Crystal, System, Method, Remark, Result
Rh3Te2 on top of ZnO(0001), -, r²SCAN with HSE06 band edges, this method failed its lab check, electron barrier -0.63 eV; hole barrier 3.13 eV
"amorphous ZrO2 covered by crystalline HfYN2, with 7 O/nm² at the interface", -, r2SCAN, a learned potential made the glass, work function of the parted electrode 4.622 eV
tetragonal WSi2(101)/monoclinic BiS2(10-1) junction, -, r²SCAN+rVV10, this method failed a lab check: work of separation, work of separation 1.63 J/m²
Yb on top of GaN(000-1), -, r²SCAN with HSE06 band edges, this method failed its lab check, electron barrier 0.62 eV; hole barrier 2.53 eV
Sr0.5Pb0.5Zr0.25Ge0.75O3/CaZr0.5Sn0.5O3 heterojunction grown on SrTiO3(001), -, a dielectric-dependent hybrid with spin–orbit coupling, this method failed a lab check: barrier for electrons, electron barrier from the first layer into the second 1.810 eV
cubic BP(110)/cubic CdSe(110) junction, -, r²SCAN+rVV10, -, work of separation 0.65 J/m²; shortest distance across 2.06 Å; interface dipole 0.06 eV
Cu(111) on Pb-ended PbTiO3(100) (tetragonal perovskite structure), -, r²SCAN+rVV10, -, spacing 2.40 Å
"amorphous Al2O3 covered by crystalline HfAlC2, with 2 O/nm² at the interface", -, r2SCAN, a learned potential made the glass; this method failed its lab check, effective work function 3.516 eV
TiO2(110) (P4_2/mnm) covered by tetragonal BaO2(110), -, r²SCAN+rVV10 with HSE06 band edges, -, valence offset (film less substrate) 1.74 eV; conduction offset (film less substrate) 2.23 eV
MoSi2-type TaNi2(001)/tetragonal Zr9S2(001) junction, -, r²SCAN+rVV10, -, work of separation 4.41 J/m²; shortest distance across 2.56 Å; contact potential 1.56 eV
tetragonal Ba4As2O(001)/cubic GaSb(110) junction, -, r²SCAN+rVV10, -, work of separation 0.55 J/m²; shortest distance across 2.35 Å; interface dipole -1.55 eV
"Rh2Si on top of Si(001), with Zn segregated at the interface", -, r²SCAN with HSE06 band edges, this method failed its lab check, electron barrier 0.62 eV; hole barrier 0.50 eV
P4132 Ta3Al2C(110) on Fm-3m NiSi2(111), -, r²SCAN+rVV10, -, work of separation 3.28 J/m²; shortest distance across 2.41 Å; contact potential -0.55 eV
orthorhombic RuSb2(110) covered by rhombohedral Te4O9(0001), -, r²SCAN+rVV10 with HSE06 band edges, -, valence offset (film less substrate) -2.56 eV; conduction offset (film less substrate) 0.53 eV
PtGe on top of SiGe(110), -, r²SCAN with HSE06 band edges, -, electron barrier 1.08 eV; hole barrier -0.05 eV
V(110)–Y2SiO5(−111) (X2 oxyorthosilicate type) interface, -, r²SCAN+rVV10, -, spacing 1.18 Å
Gd3Si5 on top of AlN(0001), -, r²SCAN with HSE06 band edges, this method failed its lab check; 4f levels left out, electron barrier 1.96 eV; hole barrier 3.65 eV
Cr(110)–KBr(110) (rock salt type) interface, -, r²SCAN+rVV10 with HSE06 band edges, -, electron barrier 1.68 eV
Ni2B on top of CdZnTe2(001), -, r2SCAN, -, interface energy 1.24 J/m²
ZnSSe (75% Se)/ZnMgS (12.5% Zn) heterojunction grown on GaAs(001), -, HSE06 with spin–orbit coupling, -, electron barrier from the first layer into the second 0.450 eV; hole barrier from the first layer into the second 1.379 eV; calculated first layer's gap 2.423 eV; calculated second layer's gap 4.251 eV
PdIn on InGaP2(110), -, r²SCAN with HSE06 band edges, this method failed a lab check: a barrier's change between two contacts on one III–V crystal; this method failed a lab check: a barrier's change between two nitrides or other such compounds on Si or Ge, electron barrier 0.99 eV; hole barrier 0.74 eV
monoclinic Bi2Se3O10(100) covered by orthorhombic YCuS2(101), -, r²SCAN+rVV10 with HSE06 band edges, -, valence offset (film less substrate) 3.37 eV
Al- or Ga-site B at the Al0.25Ga0.75N-on-GaN(0001) interface, at a coverage of 2.85 × 10¹⁴ atoms cm⁻², HSE06, -, "energy relative to the main interface site (in place of Ga, in the interior of GaN) 0.08 eV; energy relative to the main interface site (in place of Ga, in the first atomic layer of GaN) 0.01 eV; energy relative to the main interface site (in place of Al, in the second atomic layer of Al0.25Ga0.75N) 0.00 eV; energy relative to the main interface site (in place of Al, in the interior of Al0.25Ga0.75N) -0.05 eV"
Pm-3m LaSn3(110) on F-43m InP(110), -, r²SCAN+rVV10, -, shortest distance across 2.83 Å; interface dipole -1.36 eV
Immm Nb3B4(001) on P21 HfZrO4(001) [ferroelectric hafnia (100)], -, r²SCAN+rVV10, this method failed a lab check: work of separation, work of separation 2.59 J/m²
tetragonal Ti5Te4(100) on a ferroelectric orthorhombic HfO2(110) substrate, -, r²SCAN+rVV10 with HSE06 band edges, this method failed a lab check: a barrier's change between two metals on one substrate, electron barrier 1.20 eV; hole barrier 4.84 eV
Zn0.375Cd0.3125Mg0.3125S0.875Se0.125/HgZnSe (25% Hg) heterojunction grown on GaAs(001), -, HSE06 with spin–orbit coupling, -, electron barrier from the first layer into the second -0.521 eV; hole barrier from the first layer into the second -0.992 eV; calculated first layer's gap 2.973 eV; calculated second layer's gap 1.459 eV
Fd-3m SrPd2(110) on F-43m GaAs(110), -, r²SCAN+rVV10, this method failed a lab check: work of separation, work of separation 1.67 J/m²
wurtz-stannite Cu2CdSiSe4(010)/orthorhombic YF3(101) junction, -, r²SCAN+rVV10, -, work of separation 0.45 J/m²; shortest distance across 2.20 Å; interface dipole -0.04 eV
ScGa3 on top of ZnO(0001), -, r2SCAN, -, interface energy -4.25 J/m²
hexagonal AlN(11-20)/fcc Al(111) junction, -, r²SCAN+rVV10, an idealized interface; this method failed its lab check, inverse interface capacitance with relaxed ions -0.2 m²/F; added equivalent oxide thickness with relaxed ions -0.1 Å
NiSi2(111)/single-layer HfS2, -, r²SCAN+rVV10, -, unrelaxed work of separation 0.375 J/m²; spacing 2.862 Å; work function of the contact 4.641 eV; change of vacuum level on adding the sheet 0.548 eV